DFT results

Within DFT (PBEsol), LaAgTe (#129) is found to have an energy of formation of -0.87 eV/atom.

Within DFT (PBEsol), SrAgZnGe₂ (#119) is found to have an energy of formation of -0.41 eV/atom.

HfAuIn (#63) was studied in DFT (r2SCAN), where its energy of formation equals -0.39 eV/atom.

Within AM05, HfZrTi₂Si₄ (#6) is found to have an energy of formation of -0.92 eV/atom.

SrGeV₂O₈ (#147) was studied in rSCAN (remark: doubtful: it includes the strain energy of another functional's geometry), where its energy of formation equals -2.59 eV/atom.

GaAlB₂N₄ (#160) was studied in DFT (r2SCAN), where its energy of formation equals -0.88 eV/atom.

Within mBEEF, KLiAl₂Si₂ (#99) is found to have an energy of formation of -0.15 eV/atom.

Rb₃BiSe₄ (#217) was studied in DFT-LDA, where its energy of formation equals -0.75 eV/atom.

ZnSiN2 (I-42d) was studied in DFT-LDA (remark: doubtful: it includes the strain energy of another functional's geometry), where its energy of formation equals -1.12 eV/atom.

MgCdZnS₃ (#156) was studied in MACE-MPA-0 (machine-learned potential), where its energy of formation equals -0.94 eV/atom.

Within DFT (r2SCAN), NbMo₂CN₂ (#38) is found to have an energy of formation of -0.71 eV/atom.

BaZrN₂ (#122) was studied in DFT-LDA (remark: doubtful: it includes the strain energy of another functional's geometry), where its energy of formation equals -1.51 eV/atom.